formula & space group & method & remark & static k value \\
\hline
Cd2Sn3O8 & C2/m & DFT-PBEsol & doubtful & 10.6 \\